Pt3STe3Se2 in R3 / HSE06+D3(BJ) / volume 20.4 Å3/atom